Calculated properties

We ran LAK on CrB-type NbB in Cmcm (r2SCAN structure, axes c < a < b) and found that its Sharvin conductance per unit area through the (111) plane is 0.502 ×10¹⁵ S/m².

When the reaction Ru(EtCp)2 → C14H17Ru* + H* (by C-H scission; Ru(EtCp)2 = bis(ethylcyclopentadienyl)ruthenium) at a full inhibitor layer of isopropanol (bound by iPrOH → C3H7O* + ½ H2; 3.8 per nm²) on bare Ru(0001) (1.57 nm² cell) is calculated with r²SCAN+rVV10 (remark: an unconfirmed saddle; the inhibitors move aside, over an unknown barrier), the reacting C–H bond distance at the saddle point is 1.53 Å, the reacting H–Ru bond distance at the saddle point is 1.66 Å and the reacting C–Ru bond distance at the saddle point is 2.45 Å.

When an adsorbed Cu monomer on fully H-capped Si(111) (one H per topmost Si) is calculated with HSE06//r²SCAN+rVV10 (remark: the same calculation in r2SCAN+rVV10 missed its lab check on barriers; the adatom is metastable, as it's lower once it enters or rearranges the surface; the program warned about an electronic state), the hopping diffusion barrier E_hop along the lowest-barrier direction is 0.050 eV.

We ran r2SCAN on the coincidence interface of Pnma NiSi(010) with Ta-terminated WC-type TaN(0001) (matched at 5:19 surface cells, rotated by 7.4°, TaN strained by 3.5% and -3%) (remark: an idealized interface; the partner is strained, as a thick film wouldn't be; a lower structure may exist) and found that its shortest Ni–N interatomic distance across the interface is 3.49 Å, its shortest Ni–Ta interatomic distance across the interface is 2.49 Å, its shortest Si–N interatomic distance across the interface is 3.63 Å and its shortest Si–Ta interatomic distance across the interface is 2.53 Å.

When an O atom (bonded to 1 In, 1 Ga and 1 Zn; to 2 In and 1 Ga without the defect; 3.29 Å from the defect) at an O vacancy (charge +2; the missing O was bonded to 3 In and 1 Zn; nearest metals Zn at 1.7 Å, In at 2.2 Å, In at 2.3 Å, Ga at 3.1 Å and Ga at 3.3 Å) in amorphous InGaZnO₄ is calculated with r2SCAN (remark: such values missed their lab check; a learned potential made the glass; includes a lasting rearrangement of the glass), the NQCC C_Q for ¹⁷O is 4.82 MHz and the quadrupolar asymmetry is 0.61.

When the band of the antisymmetric deformation of CH3 bonded to N (mixed with the umbrella of CH3 bonded to N; 8 modes per cell) at the reacting site after the step N-H* + SiMe2(NMe2)2 → N-SiMe(NMe2)2* + CH4 on β-Si3N4(0001) with 6.0 NH2 and 6.0 NH per nm² (1.5 nm² cell) is calculated with PBEsol (remark: not checked against measurements; the product may have lower forms; rough, from few k-points), the integrated IR absorption intensity per cell, summed over both in-plane polarisations is 78 km/mol.

When a Zn atom (bonded to 4 O; 3.20 Å from the defect) at an O vacancy holding one H (charge +1; as H on metal; the missing O was bonded to 3 In; nearest metals In at 2.1 Å, In at 2.3 Å, In at 2.4 Å, In at 2.9 Å and Zn at 3.2 Å) in amorphous In-Ga-Zn oxide (In:Ga:Zn = 10:1:1) is calculated with r2SCAN (remark: such values missed their lab check; a learned potential made the glass), the ⁶⁷Zn C_Q is 27.7 MHz and the quadrupolar asymmetry is 0.20.

We ran optB88-vdW//rev-vdW-DF2 on CN adlayer on the Si-terminated Mo₃Si (110) facet (1.35 nm² cell) (remark: not checked against measurements; the surface itself rearranges) and found that its mean energy of formation per adspecies at a surface density of 8.9 nm⁻², relative to CH₄(g), NH₃(g) and H₂(g) is 2.56 eV.

When bond scission in a free Ru(OAc) molecule yielding Ru and OAc is calculated with B2GP-PLYP-D3(BJ)//ωB97X-D3(BJ) (remark: not checked against measurements; an atom's spin-orbit lowering may be too small), the bond cleavage energy at 0 K is 3.61 eV.

We ran RPBE//rev-vdW-DF2 on the reaction CHNH2* → CHNH* + H* on N/Ti-terminated TiN(100) (remark: the barrier may be too low, as DFT didn't follow the whole path) and found that its activation energy from the adsorbed reactant is 0.80 eV.

When the formation of [Hf(H₂PO₂)(OH)₃(H₂O)₂] from [Hf(OH)₄(H₂O)₂], H₂PO₂⁻ and H⁺ in aqueous solution with release of H₂O (ligand, in any protonation state: hypophosphite) is calculated with ωB97M-V/SMD//B3LYP-D4 with no outer waters and a literature proton hydration energy (remark: not checked against measurements, and ωB97M-V/SMD's mean absolute error on binding constants is 8.1 log units), the common logarithm of the reaction equilibrium constant at 25 °C is 11.4 and the standard-state reaction Gibbs free energy (25 °C) is -65.3 kJ mol⁻¹.

We ran r²SCAN on r²SCAN+rVV10 geometries on a Cl atom (bonded to Ta, and to Hf of the surface; Cl-Ta 2.48 Å, Cl-surface Hf 2.62 Å) of intact adsorbed TaCl5 on hydroxylated (1̄11) surface of monoclinic HfO₂ with 2.3 terminal and 2.3 bridging OH groups per nm² (coverage 0.76 per nm²) (remark: a bond of the surface opens) and found that its ground-state Bader charge of Cl is -0.61 e, its final-state partial charge on Cl from Bader analysis, including the charge of the core hole is 0.04 e and its Bader electrons gained by the adsorbate upon core-hole creation (overestimates the charge transfer) is 0.18.

When one H2O molecule in a-Ta₃N₅ (at one cell's lowest site, centred 2.36 Å from the nearest atom of the undisturbed glass, closest contact H to N 1.85 Å, at rest) is calculated with r²SCAN+rVV10 (remark: a learned potential made the glass; bonds of the glass change; for the intact gas, which may also react with the glass), the highest harmonic vibrational wavenumber of the guest in the rigid glass is 3100 cm⁻¹, the harmonic vibrational frequency of the guest's 2nd highest mode with the glass atoms frozen is 3080 cm⁻¹, the 3rd highest harmonic frequency from the guest-only partial Hessian is 1530 cm⁻¹, the 4th highest harmonic vibrational wavenumber of the guest in the rigid glass is 960 cm⁻¹, the 5th highest harmonic vibrational wavenumber of the guest in the rigid glass is 840 cm⁻¹ and the 6th highest harmonic vibrational wavenumber of the guest in the rigid glass is 620 cm⁻¹.

We ran HSE06 on r²SCAN geometries on an O atom (bonded to 1 In and 3 Ga; 3.56 Å from the defect) at interstitial H (charge +1; as a hydroxyl; nearest metals Ga at 2.4 Å, In at 2.4 Å, In at 2.7 Å, Zn at 2.8 Å and Zn at 3.0 Å) in amorphous In-Ga-Zn oxide (In:Ga:Zn = 2:1:2) (remark: such values missed their lab check; a learned potential made the glass) and found that its NQCC C_Q for ¹⁷O is 3.18 MHz.

We ran LAK on Ni13In9 in C2/m (r2SCAN structure, axes b < c < a) and found that its ρλ (constant λ, from direction-averaged σ) is 18.0 ×10⁻¹⁶ Ω m².

We ran PBEsol on r²SCAN geometries on the model's 10 Hf atoms bonded to six O in the monoclinic HfO2(010) in a stack of HfO₂ (monoclinic, (010) orientation) between TiN(001) electrode layers (remark: atoms' shifts narrowly missed their lab check; one small model of the interface; the stack has a lower, rebuilt form; the shift's zero is unsure by a few tenths of an eV; the frozen core made Hf's shifts 21% too large in test molecules) and found that its average hafnium 4f binding-energy shift without final-state effects, measured from the mean line position in monoclinic HfO₂(010) at a distance of 3 to 5.5 Å from the metal is 0.04 eV, its lowest initial-state Hf 4f XPS chemical shift, referenced to the average peak position in monoclinic HfO₂(010) between 3 and 5.5 Å from the metal is -0.51 eV and its highest initial-state ΔE_B(Hf 4f) relative to the mean E_B between 3 and 5.5 Å from the metal in monoclinic HfO₂(010) is 0.53 eV.

We ran r2SCAN on H at the Ir(111)/α-quartz SiO₂(0001) coincidence interface with O-terminated SiO₂ (one solute atom per 0.83 nm², matched at 13:4 surface cells, rotated by 13.9°, SiO2 strained by -0.4% and -0.4%) (remark: not checked against measurements; an idealized interface, with no sites tried inside the SiO2; the partner has distorted; the fracture surfaces are metastable; the bare oxygen-rich face may have a lower form) and found that its fracture-surface segregation energy of an interstitial solute relative to bulk Ir, solute on the Ir side (negative if bound) is -1.52 eV.

We ran HSE06 on defect complex V_O + 2 H near the heterointerface of an amorphous HfO₂ film on amorphous InGaZnO₄ (0.0 Å into the amorphous HfO2 from interface 1) (remark: one site in one model; includes a wider rearrangement of the stack; a lower structure may be missing; the passivant doesn't stay bonded at the defect; not checked against measurements) and found that its total detachment energy of 2 H to free atoms at unchanged charge state +2 is 4.40 eV.

We ran r2SCAN on wurtzite ZnO:Hf with 2.08% cation-site substitution and 2.08% of cation sites vacant for charge compensation (stress-free, one quasi-random Zn46HfO48 cell) (remark: the same calculation in r2SCAN+rVV10 missed its lab check) and found that its ordinary component of the high-frequency dielectric tensor, E ⊥ c is 4.27 and its high-frequency relative permittivity ε_∞ along c is 4.32.

We ran r²SCAN+rVV10 on a freestanding Hf₀.₅Zr₀.₅O₂ membrane with (1̄11) faces and 6 cation layers, derived from the monoclinic P21/c polymorph (Hf and Zr in alternate planes, bare, doped with 1 Ge for Hf per 44 Å² cell, dopants in the middle layers) (remark: not checked against measurements) and found that its average ECN of Ge is 5.6, its mean germanium bond length ⟨d⟩ is 1.924 Å, its average Bader effective charge of Ge is 2.50 e and its average change in bond vectors far from the dopants is 0.05 Å.

When the gas-phase dissociative ionization e⁻ + YH(OMe)2 → Y(OMe)2⁺ + H + 2 e⁻ is calculated with PBE0-D3(BJ)//ωB97X-D3(BJ) (remark: not checked against measurements), the minimum energy thermochemically required for the reaction at 0 K is 8.22 eV.

We ran r²SCAN+rVV10 on PCl₃ adsorbed on the clean Co(0001) surface (coverage 1.19 per nm², reacted: split into P (on Co) and 3 × Cl (on Co), 3 P-Cl bonds opened) (remark: this method missed its lab check; other products may be lower) and found that its reactive adsorption energy E_ads vs. gas-phase adsorbate (more negative = stronger binding) is -5.84 eV.

We ran HSE06 on I on Te's site in rhombohedral Sb2Te3 in R-3m (on the 6c site with 3 Sb neighbours at a mean 3.00 Å) (remark: a further charge may be stable; this method missed its lab check) and found that its maximum stable charge state is 1 e and its lowest thermodynamically stable charge state is 0.00 e.

When the gas-phase dissociation HfF4(NMe3) → HfF3(NMe3) + F is calculated with B2GP-PLYP-D3(BJ)//ωB97X-D3(BJ) (remark: not checked against measurements), the bond cleavage energy at 0 K is 7.07 eV.

We ran HSE06 at r²SCAN's lattice on a phosphorus dopant on a silicon site (P_Si) in zinc-blende silicon carbide (3C polytype, charge +1, Td symmetry) and found that its ⟨d(P–C)⟩ over 4 C neighbors of the defect P is 1.821 Å.

When the gas-phase dissociation SnMe2(NH2)⁺ → SnMe2⁺ + NH2 is calculated with ωB97M-V//ωB97X-D3(BJ) (remark: not checked against measurements), the energy change on dissociation at 0 K is 3.58 eV.

We ran r²SCAN+rVV10 on the etch step (*Ge)(*GeH)(*Si)Si(OH) + HF(g) + HF(g) → (*Ge)(*Si)SiF(OH) + *GeH2 + HF(g) (HF breaking the Si-Ge dimer bond, with a second HF as the proton's relay) on Si0.5Ge0.5(100), with OH on each dimer's Si and H on its Ge, on alternate sides of the row (at the Si that starts bonded to O at 1.66, Si at 2.36, Ge at 2.40 and Ge at 2.46 Å, whose 2.46 Å bond breaks, 1.22 nm² cell) (remark: not checked against measurements; one random arrangement of the alloy) and found that its total binding energy of the two coadsorbed reactants relative to the free molecules and surface (negative if bound) is -1.23 eV, its energy of the separated products relative to the separated reactants is -1.47 eV, its rxn energy (sep. reactants → sep. products, best site found) is -1.55 eV, its adsorbed product complex energy with respect to the isolated reactants is -1.98 eV and its desorption energy E_des of the volatile product is 0.52 eV.

We ran DD-PBE0 + transition-state theory with r²SCAN prefactors on O vacancy in amorphous In–Ga–Zn–O with a cation ratio In:Ga:Zn of 3:1:2 (168-atom sample no. 2) (remark: a learned potential made the glass; not checked against measurements) and found that its log10(D [cm²/s]) (q = +2, T = 100 °C) is -21.3, its log10(D [cm²/s]) (q = +2, T = 200 °C) is -17.2, its log10(D [cm²/s]) (q = +2, T = 300 °C) is -14.5 and its log10(D [cm²/s]) (q = +2, T = 400 °C) is -12.7.

We ran harmonic transition-state theory on optB88-vdW//rev-vdW-DF2 on the dissociation of adsorbed NH₃ into adsorbed NH₂ and H on Mo(110) with 1.7 preadsorbed ethylbenzene molecules per nm² (1.75 nm² cell, PhEt: ethylbenzene) (remark: the same calculation in rev-vdW-DF2 missed its lab check on clean surfaces' barriers; the search may have missed a lower arrangement of the layer; any barrier to entering the layer is left out) and found that its base-10 logarithm of the reaction probability per incident gas molecule at 300 °C, if not blocked by the layer is -1.2.

When CH₃N(C)CH₂CH/CoAl(110) with mixed Al/Co termination is calculated with rev-vdW-DF2 (remark: the program warned about an electronic state), the nearest-neighbour C_ads–Co_surf distance is 1.82 Å, the nearest-neighbour C_ads–Al_surf distance is 2.44 Å, the nearest-neighbour H_ads–Co_surf distance is 1.65 Å, the longest C-N bond length in the adsorbate is 1.47 Å, the C–C bond length in the adsorbate is 1.52 Å and the d(C–H) in the adsorbate is 1.21 Å.

When polar orthorhombic (Pca21) Hf0.5Zr0.5O2 with Ni on 9.38% of the cation sites and compensating vacancies on 4.69% of the O sites (stress-free, one quasi-random Zr15Hf14Ni3O61 cell, single domain, axis 1 the long one and 3 along the polarization as counted from fluorite) is calculated with PBEsol (remark: not checked against measurements; the gap is narrow, which makes responses unsure), the piezoelectric charge coefficient (d33) is -2.1 pm/V, the piezoelectric charge coefficient (d31) is 0.5 pm/V, the piezoelectric charge coefficient (d32) is -1.6 pm/V, the piezoelectric charge coefficient (d15) is 0.9 pm/V, the piezoelectric charge coefficient (d24) is 19.3 pm/V and the film piezoelectric modulus d33,f under substrate clamping, along c is -2.61 pm/V.

When a phosphorus dopant on an oxygen site (P_O) in tetragonal lead titanate in P4mm, no. 99 (on the 1b site with 1 Ti neighbours at a mean 1.76 Å) is calculated with r²SCAN with HSE06 band edges (remark: a lower state may be missing; this method missed its lab check), the maximum stable charge state is 7 e.